CrRu2Ir6 in #12, biaxially strained by +1.6% in the (001) plane, cell otherwise fixed by DFT (r2SCAN) → ⟨dNN⟩ 2.646 Å, shortest Ru nearest-neighbour distance 2.616 Å, first-shell Ru bond distance (max.) 2.750 Å
MgSc2S4 in #166, shear strain of +5.4% between the [11-20] and [1-100] directions by r²SCAN+D3(BJ) → ⟨dNN⟩ 2.413 Å, shortest S nearest-neighbour distance 2.341 Å, first-shell S bond distance (max.) 2.477 Å
Li2MgCl4 in #65, in the Li2MgBr4 lattice by hybrid DFT (HSE06) → ⟨dNN⟩ 2.597 Å, average Cl-site bond length (first coordination sphere) 2.691 Å
NbFeGa5 in P4/mmm, on the lattice of ZrFeGa5 by DFT (r2SCAN) → ⟨dNN⟩ 2.555 Å, ⟨dNN⟩ (Nb site, 12-fold coordination) 2.881 Å
chalcopyrite AgGaSe2, shear strain of +2.25% between the [001] and [110] directions by hybrid DFT (HSE06) → ⟨dNN⟩ 2.479 Å, shortest Se nearest-neighbour distance 2.418 Å, first-shell Se bond distance (max.) 2.671 Å
YGaCO in #166, in the YAlCO lattice by DFT (r2SCAN) → ⟨dNN⟩ 2.077 Å, average Ga-site bond length (first coordination sphere) 1.908 Å
Fe2I5Br in Cm, on the lattice of Ir2I5Br by r²SCAN+rVV10 → ⟨dNN⟩ 2.670 Å, ⟨dNN⟩ (Fe site, 6-fold coordination) 2.712 Å
WC-type NbN, shear strain of +1.5% between the [0001] and [11-20] directions by DFT (r2SCAN) → ⟨dNN⟩ 2.216 Å, shortest N nearest-neighbour distance 2.216 Å, first-shell N bond distance (max.) 2.245 Å
SrPbH2O2ClBr in #156, uniaxially strained by +1.6% along [11-20], zero transverse strain by hybrid DFT (HSE06) → ⟨dNN⟩ 1.837 Å, shortest Pb nearest-neighbour distance 2.515 Å, first-shell Pb bond distance (max.) 2.537 Å
Ga4Al2As3Bi3 in #156, shear strain of +1.8% between the [11-20] and [0001] directions by DFT (r2SCAN) → ⟨dNN⟩ 2.543 Å, shortest Bi nearest-neighbour distance 2.661 Å, first-shell Bi bond distance (max.) 2.746 Å
ZrHfSnS6 in P3m1, on the lattice of ZrHfSnSe6 by r²SCAN+rVV10 → ⟨dNN⟩ 2.596 Å, ⟨dNN⟩ (S site, 3-fold coordination) 2.596 Å
In3AlP3As in Pmm2, on the lattice of Ga3AlP3As by DFT (r2SCAN) → ⟨dNN⟩ 2.360 Å, ⟨dNN⟩ (In site, 4-fold coordination) 2.418 Å
TaSe2 in #166, in the TaS2 lattice by rVV10 → ⟨dNN⟩ 2.593 Å, ⟨dNN⟩ (Se site, 3-fold coordination) 2.594 Å
Na2SeO4 in Cmcm, on the lattice of Na2SO4 by DFT (PBEsol) → ⟨dNN⟩ 1.817 Å, ⟨dNN⟩ (Se site, 4-fold coordination) 1.654 Å
RbAgC2 in #131, in the CsAgC2 lattice by hybrid DFT (HSE06) → ⟨dNN⟩ 2.007 Å, ⟨dNN⟩ (Rb site, 8-fold coordination) 3.521 Å
anti-CdI2-type Ti2O, shear strain of +4.5% between the [0001] and [1-100] directions by DFT (r2SCAN) → ⟨dNN⟩ 2.129 Å, shortest Ti nearest-neighbour distance 2.129 Å, first-shell Ti bond distance (max.) 2.174 Å
AgC4N3 in #46, biaxially strained by +1.6% in the (010) plane, cell otherwise fixed by r²SCAN+D3(BJ) → ⟨dNN⟩ 1.317 Å, shortest Ag nearest-neighbour distance 2.141 Å, first-shell Ag bond distance (max.) 2.250 Å
LuScH4F2 in I4/mmm, on the lattice of LuAlH4F2 by hybrid DFT (HSE06) → ⟨dNN⟩ 1.862 Å, ⟨dNN⟩ (Sc site, 6-fold coordination) 1.857 Å
MnCoFe2 in #123, uniaxially strained by +1.5% along [001], zero transverse strain by DFT (PBEsol) → ⟨dNN⟩ 2.423 Å, shortest Co nearest-neighbour distance 2.429 Å, first-shell Co bond distance (max.) 2.429 Å
Ga6N2P3As in #156, shear strain of +3% between the [1-100] and [0001] directions by DFT (r2SCAN) → ⟨dNN⟩ 2.174 Å, shortest P nearest-neighbour distance 2.285 Å, first-shell P bond distance (max.) 2.353 Å
Mo3Pt3Co2 in Pmm2, on the lattice of Mo3Ru3Co2 by DFT (PBEsol) → ⟨dNN⟩ 2.573 Å, ⟨dNN⟩ (Pt site, 12-fold coordination) 2.678 Å
PdNiInSn in #99, uniaxially strained by -3.6% along [001], zero transverse strain by DFT (r2SCAN) → ⟨dNN⟩ 2.566 Å, shortest Pd nearest-neighbour distance 2.544 Å, first-shell Pd bond distance (max.) 3.027 Å
SnGe3Se2Te2 in #6, shear strain of +4.5% between the [010] and [001] directions by rev-vdW-DF2 → ⟨dNN⟩ 2.701 Å, shortest Ge nearest-neighbour distance 2.574 Å, first-shell Ge bond distance (max.) 3.301 Å
Ca2HfTiO6 in #87, uniaxially strained by +2.4% along [100], zero transverse strain by hybrid DFT (HSE06) → ⟨dNN⟩ 2.068 Å, shortest Ti nearest-neighbour distance 1.936 Å, first-shell Ti bond distance (max.) 1.977 Å